| compound | symmetry | system | method | remark | result |
|---|---|---|---|---|---|
| amorphous indium-zinc oxide (1:5 In:Zn) | - | Zn atom (bonded to 4 O; 3.83 Å from the defect) at an O vacancy (charge 0; the missing O was bonded to 4 Zn; nearest metals Zn at 1.6 Å, Zn at 1.8 Å, Zn at 1.8 Å, Zn at 2.2 Å and Zn at 2.7 Å) | r2SCAN | not checked against measurements; a learned potential made the glass; it may ionize in a larger cell; with the core hole its sign may differ | initial-state contribution to the Zn 1s binding energy shift from the average over Zn atoms in the defect-free film 0.06 eV; initial-state Zn 1s core-level binding energy shift relative to the same atom in the defect-free structure 0.10 eV |
| (101) face of alpha-cristobalite SiO$_{2}$ carrying 4.9 hydroxyls per square nanometre as single silanols | - | C atom (in C10H24N3O3W; bonded to 3 H and N) of the adsorbed product of the step O-W(NtBu)2(NMe2)* + O3 → O-W(NtBu)2(NMeCH2-OOOH)* (earlier: W(NtBu)2(NMe2)2 binds at O-H and loses NMe2 as HNMe2), surface coverage 0.61 nm⁻² | r2SCAN+rVV10 | the product may have lower forms | shortest C–H bond length 1.09 angstrom; maximum C–H bond length 1.10 angstrom; C-N bond distance 1.47 angstrom; height above the topmost non-hydrogen atom of the adsorbate-free surface 1.8 angstrom |
| amorphous In-Ga oxide (In:Ga = 1:2) | - | O atom (bonded to 3 Ga at 1.86 to 2.03 Å), defect-free, quenched sample 5 | r2SCAN with semicore states | such values missed their lab check; a learned potential made the glass | ¹⁷O C_Q 5.76 MHz |
| hydroxylated monoclinic ZrO2(-111), with 4.5 bridging OH per nm² | - | Cl atom (bonded to Ti; one of 2 alike) of intact adsorbed TiCl4, coverage 0.75 per nm² | PBEsol ΔSCF on r2SCAN+rVV10 geometries | not checked against measurements; a bond of the surface opens | Cl 2p3/2 binding energy shift relative to Cl bonded to Ti in gas-phase TiCl$_{4}$ -3.13 eV |
| reaction in which H$_{2}$O$_{2}$ in water oxidizes the silicon–germanium bond of the SiGe model cluster Si(GeH$_{3}$)(OH)$_{2}$-GeH$_{3}$ | - | multistep oxidation in 1 M etchant with 6 extra explicit solvent waters | ωB97M-V/C-PCM//B3LYP-D4 | this method missed its lab check; ωB97M-V's barriers for Ge and SiGe are far above those from measured etch rates | Gibbs free energy barrier at 25 °C (largest rise from the reactants or any preceding minimum) 90.8 kJ/mol; lg(k/s⁻¹) per bond from Eyring theory at 25 °C and c(etchant) = 1 mol/L -3.1 |
| clean InP(110) surface after uptake of 12.2 Br atoms/nm² | - | reaction HBr(g) → Br(surface) + 1/2 H2(g), surface area of 1.47 nm² per cell | RPBE//r2SCAN+rVV10 | r2SCAN+rVV10 missed its lab check on metals; a rebuilt layer, which a real surface needn't reach | average ΔE of reaction over the coverage range from zero to the present coverage -0.48 eV |
| tetragonal SrTiO$_{3}$(001) (TiO$_{2}$ termination), clean at the outset, carrying 9.9 adsorbed HF per nm² | - | removal of one surface atom as TiF4(g), surface area of 1.21 nm² per cell | RPBE//r2SCAN+rVV10 | not checked against measurements; a rebuilt layer, which a real surface needn't reach; an upper bound | removal energy at the easiest site found, with any ligands taken from the surface 2.50 eV |
| clean β-Ga$_{2}$O$_{3}$(010) slab | - | surface Ga atom (bonded to 5 O; 1.7 Å below the adsorbate-free surface's top heavy atom) beside reacted ZnEt2 (split into C2H5Zn (on Ga and O) and C2H5 (on Ga)), surface coverage 0.73 nm⁻² | PBEsol ΔSCF on r2SCAN+rVV10 geometries | its lab check passed, but had no case like this; the surface is metastable, as it has a lower form; its calibration, in a metal, may not carry over; other products may be lower | E$_{B}$(Ga 2p3/2) (adsorbate-free surface E$_{vac}$ = 0, calibrated to one experimental line) 1123.30 eV |
| sinoite (Si$_{2}$N$_{2}$O) | - | complex formed by substitutional P on the Si site and substitutional B on the Si site (P$_{\mathrm{Si}}$–B$_{\mathrm{Si}}$), spin-1/2 center with charge +1 and roughly C1 symmetry | PBEsol on HSE06 geometries | not fully relaxed | net spin magnetization summed over all B sites -0.01 electrons; net spin magnetization summed over all N sites 0.85 electrons; net spin magnetization summed over all O sites 0.15 electrons; net spin magnetization summed over all P sites 0.00 electrons; net spin magnetization summed over all Si sites 0.00 electrons |
| OH adsorbed on bare TiC(100) | - | coverage 0.82 per nm², intact | r2SCAN+rVV10 | at best metastable, as a reacted form is lower in r2SCAN+rVV10 | shortest O_ads–Ti_surf bond distance 1.85 angstrom; largest Δr(O–H) upon adsorption -0.014 angstrom |
| reaction Pt(Cp)* + O* → Pt(cyclo[CCHCHCHCH])* + OH* on Pt(111) | - | - | RPBE//rev-vdW-DF2 | - | E$_{TS}$ − E$_{IS}$, with the reactants adsorbed separately as the initial state 1.71 eV |
| the reaction cyclo[C(CH3)CHCCHCH]* → cyclo[C(CH2)CHCCHCH]* + H* on Al-terminated D023-ZrAl3(110) | - | - | optB88-vdW//rev-vdW-DF2 | not checked against measurements | reaction energy E$_{rxn}$, non-interacting separate adsorbates 0.30 eV |
| β-Si$_{3}$N$_{4}$(0001) (NH$_{2}$: 6.0/nm², NH: 6.0/nm²) | - | reaction Ta-N-H* + Si2Cl6 → Ta-N-Si(SiCl3)Cl2* + HCl (next cycle's ligand exchange; following N-H* + TaCl5 → N-TaCl4* + HCl and then N-TaCl4* + NH3 → N-TaCl3(NH2)* + HCl and then N-TaCl3(NH2)* + NH3 → N-TaCl2(NH2)2* + HCl and then N-TaCl2(NH2)2* + NH3 → N-TaCl(NH2)3* + HCl and then N-TaCl(NH2)3* + NH3 → N-Ta(NH2)4* + HCl; the grafted Ta is bonded to one NH of the surface; SiCl3 = trichlorosilyl), in-plane supercell area of 1.50 nm² | r2SCAN+rVV10 | not checked against measurements; other bonds change too | final-state energy with the by-product desorbed, referenced to the isolated reactants -0.43 eV; relative energy of the adsorbed product state before desorption (separated reactants = 0) -1.51 eV; desorption energy of the gas-phase product 1.08 eV |
| gas-phase dissociation Hf(NMe2)3(NSi2H6)⁻ → Hf(NMe2)2(NSi2H6) + NMe2⁻ | - | - | ωB97M-V//ωB97X-D3(BJ) | not checked against measurements; the ion is at best metastable | fragmentation energy at 0 K 3.41 eV |
| α-Al$_{2}$O$_{3}$ | R$\bar{3}$c, No. 167 | substitutional Si on the Al site (Si$_{\mathrm{Al}}$), N↑ − N↓ equivalent to 1 μB at q = 0 and 0 μB at q = -1, higher-lying local minimum at q = 0 | HSE06 | it has rearranged away from the named sites; one charge is never the lowest (negative U); such values missed their lab check | Franck–Condon shift d$_{FC}$ in charge state 0, from the geometry of charge state -1 1.95 eV; Huang–Rhys factor for lattice relaxation after the charge-state change -1 → 0, evaluated in charge state 0 30; effective harmonic phonon energy of the q = 0 potential energy curve in the 0/-1 configuration coordinate diagram 59 meV; Franck–Condon shift d$_{FC}$ in charge state -1, from the geometry of charge state 0 2.00 eV; Huang–Rhys factor for lattice relaxation after the charge-state change 0 → -1, evaluated in charge state -1 27; effective harmonic phonon energy of the q = -1 potential energy curve in the 0/-1 configuration coordinate diagram 69 meV |
| zinc-blende AlAs | F-43m | Al on As's site, net spin 1 μB at charge -1 and 0 μB at charge -2 | DD-r2SCAN + one-dimensional multiphonon theory with HSE06 coupling | the carrier changes its orbital on the way; other routes probably dominate; depends on where the coupling is taken; such values missed their lab check badly, and real capture can be far faster | direct multiphonon-emission cross section for conduction-band electron capture at 300 K, q = -1 2.8e-22 cm² |
| amorphous mixed oxide of indium, gallium and zinc in the atomic proportions 1:1:2 | - | O atom (neighbours Zn at 1.87 Å (which has 3 O), Zn at 1.96 Å (4 O), Zn at 1.97 Å (5 O), In at 2.26 Å (5 O); 2.96 Å from the defect) at an O vacancy (charge +2; the missing O was bonded to 1 Ga and 2 Zn; nearest metals Zn at 2.4 Å, Zn at 2.5 Å, Ga at 3.0 Å, Zn at 3.1 Å and Ga at 3.3 Å), 1 eV line broadening, absolute energy scale set by the measured peak of ZnO | LAK with a full core hole on r2SCAN geometries | such values missed their lab check; a learned potential made the glass | O K-edge XANES onset energy at σ = 0.25 Mb 531.45 eV; normalized first moment of the O K-edge XAS spectrum over 528–548 eV 538.76 eV; photon energy of the 1st of 3 absorption maxima at the oxygen K edge 534.7 eV; O K-edge absorption peak energy (2nd of 3 peaks) 539.8 eV; O K-edge XAS peak energy E$_{peak}$ (3rd of 3) 544.2 eV |
| V_Ga near the HfO$_{2}$/GaN(0001) interface | - | Ga-polar (0001) GaN/HfO$_{2}$ interface 1, 6.1 Å deep in GaN, 4 N neighbours, E$_{F}$ = E$_{VBM}$(GaN), referenced to α-Ga | HISS | one site in one model; the defect moves or rebonds away from this site; a hybrid's energy for a metal is a doubtful reference; not checked against measurements | E$_{f}$ (q = +4) 3.47 eV; E$_{f}$ (q = +3) 4.22 eV; E$_{f}$ (q = +2) 5.66 eV |
| an O vacancy near the interface of amorphous HfO2 on amorphous SiO2 (model 2) | - | 5.4 Å into the amorphous HfO2 from interface 1, total charge 0, reaction: among the atoms of the O vacancy + H2, a step that breaks Hf-H, Hf-H, Hf-H and Hf-O and forms Hf-H, Hf-H, Hf-O, Hf-H and Hf-O | HSE06 | one path at one site in one model; a more direct path may be much lower; not checked against measurements | forward reaction barrier 1.16 eV; E$_{a}$,rev 1.13 eV |
| zinc-blende GaAs | F$\bar{4}$3m, No. 216 | complex formed by Ga on the As site and substitutional Be on the Ga site (Ga$_{\mathrm{As}}$–Be$_{\mathrm{Ga}}$), charge -1, C3v symmetry, local vibrational mode: the highest of 2, 2-fold degenerate | RPBE at r2SCAN's lattice | - | vibrational wavenumber in the harmonic approximation using a cell with 64 sites and a single k point 561 cm^-1 |
| h-BN | - | complex formed by a missing B atom and substitutional Mg on the B site (v$_{\mathrm{B}}$–Mg$_{\mathrm{B}}$), at the measured lattice, charge -2, atom: Mg with 4 N at 1.89 to 2.47 Å, part of the defect | r2SCAN ΔSCF | such values missed their lab check, which had only other elements; the frozen core may make Mg's shifts 10 to 20% too large | Mg 2p XPS chemical shift vs. Mg on the B site (q = -1) 0.06 eV; initial-state contribution to the Mg 2p core-level shift relative to substitutional Mg on the B site in charge state -1 0.00 eV; final-state relaxation contribution to the Mg 2p BE shift (reference: Mg on the B sublattice at charge -1) 0.06 eV |
| Ga vacancy decorated with H near the interface of a SiO$_{2}$ overlayer on the polar faces of GaN | - | interface 1 (SiO$_{2}$ on Ga-polar GaN(0001)), 3.3 Å into the GaN | r2SCAN | one site in one model; the defect moves or rebonds away from this site; not checked against measurements | H binding energy at fixed charge state q = +3 (free-atom reference, positive = bound) 3.64 eV; H binding energy at fixed charge state q = +2 (free-atom reference, positive = bound) 3.78 eV; H binding energy E$_{b}$ (free-atom reference, E$_{F}$ at the GaN VBM, positive = bound) 4.24 eV |
| first intermediate in the aqueous cleavage of the Si-N bond of Si(OH)F2-NHSiH3 (a cluster model of silicon nitride) by HF2⁻ with NH4⁺ | - | 3 further explicit waters, etchant at 1 mol/L, its parts already together, associative path; at this point: adduct | ωB97M-V/SMD//B3LYP-D4 | - | Wiberg bond index of the Si–N bond to the leaving group 0.72; charge of the central Si in Knizia's intrinsic atomic orbital scheme 1.95 e; charge of the departing N atom in the intrinsic atomic orbital basis -1.18 e |
| Ge(111) whose top-layer Ge atoms each carry one H | - | surface area of 1.25 nm² per cell | r2SCAN+rVV10 | - | highest occupied energy level in the top half of the slab with respect to vacuum -4.54 eV; E$_{LUMO}$ − E$_{vac}$ for the upper half of the slab -3.73 eV |
| W | Im-3m | solute Mn on the (110) surface, unreconstructed, with the step along [1-11], on the vicinal (5 4 -1) surface with terraces 11.6 Å wide, one Mn per 8.2 Å of step, with Mn as an adatom on the terrace | r2SCAN+rVV10 on rescaled PBEsol geometries | relaxed with another moment than this method's | local magnetic moment on Mn 3.9 μ_B |
| Ni$_{3}$Si | Pm$\bar{3}$m, No. 221 | substitutional Zn on the Si site (Zn$_{\mathrm{Si}}$) | RPBE on r2SCAN geometries | not checked against measurements | solution energy of Zn relative to bulk Zn and bulk Si 1.25 eV |
| NH-terminated TiN(111) (1 ML of NH on the sites of the next N layer) | - | surface N atom (bonded to H and 3 Ti, and to Hf of the adsorbate; donating an H bond to I; 0.1 Å above the adsorbate-free surface's top heavy atom; one of 3 alike) beside intact adsorbed HfI4, surface coverage 1.08 nm⁻² | r2SCAN on r2SCAN+rVV10 geometries | an idealized termination | ground-state partial charge on N from Bader analysis -1.60 e; Bader atomic charge q(N) in the core-hole final state, hole charge counted -1.42 e |
| LiF (100) | - | ligand transfer F* + Si(CH3)4 → CH3* + SiF(CH3)3, which hands CH3 to a top Li atom (originally bonded to 5 F), surface area of 1.18 nm² per cell | r2SCAN+rVV10 | not checked against measurements | ΔE$_{ads}$ before reaction (negative if bound) -0.32 eV; energy change of reaction, separated reactants to products after desorption 1.95 eV; reaction energy with products still adsorbed, relative to the separated reactants 2.63 eV |
| product complex of the gas-phase protolysis RhCp(CO)2 + HBr → RhBr(CO)2 + CpH | - | calculated as a singlet | r2SCAN-D4//ωB97X-D3(BJ) | not checked against measurements | ΔH_298 with respect to the isolated reactants -37.8 kJ/mol |
| the reaction SiH2Cl2* → SiH2Cl* + Cl* on Si-terminated Mo3Si(110) precovered with 7.4 Br per nm² | - | 1.35 nm² cell | RPBE//rev-vdW-DF2 | the reactant is unbound in this method, so this means little | transition-state energy relative to the adsorbed reactant 3.29 eV |
| amorphous mixed oxide of indium, gallium and zinc in the atomic proportions 2:1:3 | - | Zn atom (bonded to 4 O; 3.65 Å from the defect) at an O vacancy holding one H (charge -1; as H on metal; the missing O was bonded to 2 In and 2 Zn; nearest metals In at 2.2 Å, In at 2.3 Å, Zn at 2.4 Å, Ga at 2.9 Å and Zn at 3.0 Å) | HSE06 on r2SCAN geometries | such values missed their lab check; a learned potential made the glass; it may ionize in a larger cell; metals trap two of the electrons, and in HSE06 such forms are almost never as stable as charge +1 | ⁶⁷Zn C_Q 31.1 MHz |
| 4H-SiC | - | substitutional Mo on the Si site (Mo$_{\mathrm{Si}}$), 4H polytype, charge +1, spin 1/2, on the quasi-cubic site of Si, about Cs symmetry, nucleus: Si with 4 C at 1.88 to 1.90 Å, 3.18 Å from the atom with the most spin, mean of 6 alike | HSE06 | the isotropic part lacks core polarization | smallest-magnitude principal value of the ²⁹Si hyperfine tensor -33.8 MHz; intermediate-magnitude principal value of the ²⁹Si hyperfine tensor -34.1 MHz; largest-magnitude principal component of A(²⁹Si) -42.1 MHz |